formula & symmetry & method & result \\
\hline
MgZr₂Al & P4/mmm & r2SCAN & principal component of the electric field gradient at the magnesium site -1.80 ×10²¹ V/m²; EFG asymmetry parameter η at the Mg site 0.00; Mg quadrupolar coupling constant C_Q (absolute value) 8.66 MHz; maximum magnesium nuclear quadrupole resonance (NQR) frequency 2.60 MHz; principal component of the electric field gradient at the zirconium site -0.78 ×10²¹ V/m²; EFG asymmetry parameter η at the Zr site 0.00 \\
CsAgPaS₃ & Cmcm & r2SCAN+rVV10 & principal component of the electric field gradient at the cesium site 6.98 ×10²¹ V/m²; EFG asymmetry parameter η at the Cs site 0.10; Cs quadrupolar coupling constant C_Q (absolute value) 0.579 MHz; maximum cesium nuclear quadrupole resonance (NQR) frequency 0.124 MHz; principal component of the electric field gradient at the silver site -3.99 ×10²¹ V/m²; EFG asymmetry parameter η at the Ag site 0.44 \\
Co4AlGe3 & R3 & r2SCAN & principal component of the electric field gradient at the aluminum site -1.84 ×10²¹ V/m²; EFG asymmetry parameter η at the Al site 0.00; Al quadrupolar coupling constant C_Q (absolute value) 6.53 MHz; maximum aluminum nuclear quadrupole resonance (NQR) frequency 1.96 MHz; principal component of the electric field gradient at the germanium site -7.53 ×10²¹ V/m²; EFG asymmetry parameter η at the Ge site 0.26 \\
PtAuIn2 & P-3m1 & r2SCAN & principal component of the electric field gradient at the indium site 10.3 ×10²¹ V/m²; EFG asymmetry parameter η at the In site 0.00; In quadrupolar coupling constant C_Q (absolute value) 192 MHz; maximum indium nuclear quadrupole resonance (NQR) frequency 32.0 MHz \\